Q: What does r2SCAN+rVV10 with HSE06 band edges give for R-3m RbErS2(0001) on Fm-3m ZrO2(111) (remark: 4f levels left out)?
A: The valence band step from ZrO2 to RbErS2 is 4.38 eV and the conduction band step from ZrO2 to RbErS2 is 2.55 eV.

Q: What does r2SCAN+rVV10 with HSE06 band edges give for rhombohedral Bi2Se3(0001)/cubic ZnSe(111)A?
A: The valence band step from ZnSe to Bi2Se3 is -0.707 eV and the conduction band step from ZnSe to Bi2Se3 is -2.83 eV.

Task: estimate the r2SCAN+rVV10 with HSE06 band edges result for trigonal MgBr2(0001)/rhombohedral La4Ti3O12(0001).
Answer: valence band step from La4Ti3O12 to MgBr2 -1.51 eV and conduction band step from La4Ti3O12 to MgBr2 -0.550 eV

Q: What does r2SCAN+rVV10 with HSE06 band edges give for rhombohedral KDyS2(0001)/hexagonal CaAgP(10-10) (remark: 4f levels left out)?
A: The valence band step from CaAgP to KDyS2 is -2.33 eV and the conduction band step from CaAgP to KDyS2 is 0.689 eV.

Task: estimate the r2SCAN+rVV10 with HSE06 band edges result for P-3m1 CaO2H2(0001) on Fm-3m LiCl(100).
Answer: valence band step from LiCl to CaO2H2 1.61 eV and conduction band step from LiCl to CaO2H2 -0.138 eV

Q: What does r2SCAN+rVV10 with HSE06 band edges give for calcium ferrite-type SrIn2O4(100)/cubic Si(111), coincidence cell 2?
A: The valence band step from Si to SrIn2O4 is -2.90 eV and the conduction band step from Si to SrIn2O4 is -0.524 eV.

Q: What does r2SCAN+rVV10 with HSE06 band edges give for monoclinic SrNb2O6(011)/cubic Ge(100), coincidence cell 2?
A: The valence band step from Ge to SrNb2O6 is -3.35 eV and the conduction band step from Ge to SrNb2O6 is 0.489 eV.

Q: What does r2SCAN+rVV10 with HSE06 band edges give for monoclinic PbTi3O7(100)/rhombohedral LaAlO3(10-14)?
A: The valence band step from LaAlO3 to PbTi3O7 is 0.727 eV and the conduction band step from LaAlO3 to PbTi3O7 is -1.23 eV.

Task: estimate the r2SCAN+rVV10 with HSE06 band edges result for triclinic Ca2V2O7(001)/tetragonal Na2HgO2(110).
Answer: valence band step from Na2HgO2 to Ca2V2O7 -1.05 eV and conduction band step from Na2HgO2 to Ca2V2O7 0.672 eV

Q: What does r2SCAN+rVV10 with HSE06 band edges give for cubic SrF2(111)/rhombohedral KErS2(0001) (remark: 4f levels left out)?
A: The valence band step from KErS2 to SrF2 is -6.38 eV and the conduction band step from KErS2 to SrF2 is -0.511 eV.

Q: What does r2SCAN+rVV10 with HSE06 band edges give for tetragonal CuGaSe2(110)/cubic La2Hf2O7(110)?
A: The valence band step from La2Hf2O7 to CuGaSe2 is 2.57 eV and the conduction band step from La2Hf2O7 to CuGaSe2 is -1.97 eV.

Q: What does r2SCAN+rVV10 with HSE06 band edges give for tetragonal Ba4As2O(001)/orthorhombic Sr3P4(110)?
A: The valence band step from Sr3P4 to Ba4As2O is -0.459 eV and the conduction band step from Sr3P4 to Ba4As2O is -0.828 eV.

Q: What does r2SCAN+rVV10 with HSE06 band edges give for P2/c ScTaO4(010) on P42/mcm AgTaF6(001)?
A: The valence band step from AgTaF6 to ScTaO4 is 0.813 eV and the conduction band step from AgTaF6 to ScTaO4 is 1.41 eV.

Q: What does r2SCAN+rVV10 with HSE06 band edges give for hexagonal Al5C3N(0001)/tetragonal ThOTe(001)?
A: The valence band step from ThOTe to Al5C3N is 0.0773 eV and the conduction band step from ThOTe to Al5C3N is 1.84 eV.

Task: estimate the r2SCAN+rVV10 with HSE06 band edges result for Pa-3 SrN2O6(100) on Amm2 BaTiO3(100).
Answer: valence band step from BaTiO3 to SrN2O6 -1.03 eV and conduction band step from BaTiO3 to SrN2O6 1.23 eV

Task: estimate the r2SCAN+rVV10 with HSE06 band edges result for cubic SrTe(100)/tetragonal CdZnTe2(100) [zincblende (110)].
Answer: valence band step from CdZnTe2 to SrTe -0.0915 eV and conduction band step from CdZnTe2 to SrTe 0.577 eV

Q: What does r2SCAN+rVV10 with HSE06 band edges give for orthorhombic CsPbBr3(010)/cubic Si(110), coincidence cell 2?
A: The valence band step from Si to CsPbBr3 is 0.293 eV and the conduction band step from Si to CsPbBr3 is 0.844 eV.

Q: What does r2SCAN+rVV10 with HSE06 band edges give for trigonal Ge2Sb2Te5(0001)/cubic Si(110), coincidence cell 2?
A: The valence band step from Si to Ge2Sb2Te5 is 0.829 eV and the conduction band step from Si to Ge2Sb2Te5 is 0.0456 eV.

Q: What does r2SCAN+rVV10 with HSE06 band edges give for trigonal InSiTe3(0001)/trigonal HfS2(0001)?
A: The valence band step from HfS2 to InSiTe3 is 1.14 eV and the conduction band step from HfS2 to InSiTe3 is 0.170 eV.

Task: estimate the r2SCAN+rVV10 with HSE06 band edges result for monoclinic PbTi3O7(001)/cubic BP(111)B.
Answer: valence band step from BP to PbTi3O7 -2.05 eV and conduction band step from BP to PbTi3O7 -0.713 eV

Q: What does r2SCAN+rVV10 with HSE06 band edges give for Fddd Ag2SO4(011) on Fd-3m CoAl2O4(110)?
A: The valence band step from CoAl2O4 to Ag2SO4 is -0.737 eV and the conduction band step from CoAl2O4 to Ag2SO4 is -2.66 eV.

Task: estimate the r2SCAN+rVV10 with HSE06 band edges result for β-BaB2O4(11-20)/cubic SrS(100).
Answer: valence band step from SrS to BaB2O4 -2.23 eV and conduction band step from SrS to BaB2O4 1.08 eV

Q: What does r2SCAN+rVV10 with HSE06 band edges give for cubic CaO(100)/B3 BeTe(110)?
A: The valence band step from BeTe to CaO is -1.78 eV and the conduction band step from BeTe to CaO is 1.15 eV.

Task: estimate the r2SCAN+rVV10 with HSE06 band edges result for rhombohedral LaAlO3(0001)/hexagonal MoS2(0001).
Answer: valence band step from MoS2 to LaAlO3 -1.59 eV and conduction band step from MoS2 to LaAlO3 2.21 eV